DFT results

Formula & Symmetry & System & Theory & Remark & Result \\
\hline
trigonal AlTi2Sr3O9 & P-3m1, No. 164 & - & optPBE-vdW & - & electronic density of states near the Fermi level (within about 0.4 eV) 0.386 states/eV per atom \\
tetragonal Al5Cr4 & I4/mmm, No. 139 & - & DFT (PBEsol) & - & density 4.762 g/cm^3; mean nearest-neighbour (NN) spacing 2.528 angstrom; lattice parameter a 7.910 angstrom; c 3.823 angstrom; average distance d_avg from Cr to the 12 nearest atoms 2.627 angstrom \\
triclinic ZnPb5S5Te & P1, No. 1 & neutral lead monovacancy (V_Pb) (next to 3 S), 24-atom supercell & HSE06 hybrid DFT & - & theoretical largest spacing between adjacent energy levels near the Fermi level 1.283 eV; theoretical ε(lowest unoccupied) − ε(highest occupied) 0.525 eV \\
monoclinic Sc5GeSe5(100) surface & C2/m, No. 12 & film thickness 5.7 Å & r2SCAN meta-GGA & - & E_surf 1.4 J m⁻² \\
trigonal Al3GaN2P2(11-20) surface & P3m1, No. 156 & film thickness 3.5 Å & GAM & - & VBM depth below vacuum 5.7 eV \\
rhombohedral Ni2Ti2GeSi & R3m, No. 160 & gold dopant on a nickel site (Au_Ni) (next to 1 Ge, 3 Si and 4 Ti), on 1 of 8 sublattice sites & HSE06 hybrid DFT & - & theoretical largest spacing between adjacent energy levels near the Fermi level 0.622 eV; theoretical ε(lowest unoccupied) − ε(highest occupied) 0.000 eV \\
hexagonal Ni3Ti3Ge2Si(10-10) surface & P-62m, No. 189 & film thickness 10.7 Å & DFT (PBEsol) & - & workfunction 3.8 eV \\
tetragonal Cu2AgY5 & I4/mcm, No. 140 & neutral interstitial carbon atom (C_i), 32-atom supercell, referenced to the pure elements & HSE06 hybrid DFT & doubtful: it includes the strain energy of another functional's geometry & formation enthalpy -0.2 eV \\
MnCdAl4O8 & F-43m & - & r2SCAN meta-GGA & - & v_L (polycrystal) 8.036 km/s; polycrystalline transverse sound velocity 4.042 km/s; θ_D from elastic constants 622.5 K \\
Sc2RuNi & P4/mmm & (110) surface, 11.2 Å film & BEEF-vdW & - & workfunction 4.0 eV \\
trigonal GaIn5Se3S3 & P3m1, No. 156 & - & rVV10 & - & elastic constant C33 39.07 GPa; elastic constant C44 10.20 GPa; VRH Poisson's ratio 0.281 \\
triclinic Ga2In6PNAs6 & P1, No. 1 & - & DFT (PBEsol) & - & ΔH_f -0.1 eV per atom \\
monoclinic SnHgCu2SSe3 & Cm, No. 8 & indium dopant on a tin site (In_Sn), on 1 of 4 sublattice sites & r2SCAN+D3(BJ)-ATM & - & substitutional energy -0.5 eV \\
Mg2FeO4 & I41/amd & - & r2SCAN meta-GGA & - & lattice parameter a 5.876 angstrom; c 8.336 angstrom \\
Sr3V2O8 & R-3m & As substituting for O (2-fold site), 1 in 16 & r2SCAN meta-GGA & doubtful: the cell's symmetry or starting geometry may have kept it from a lower structure & average distance from the impurity site to its closest neighbour 2.282 angstrom \\
tetragonal Co2BaB2 & I4/mmm, No. 139 & - & r2SCAN meta-GGA & - & lattice parameter a 3.624 angstrom; c 11.37 angstrom \\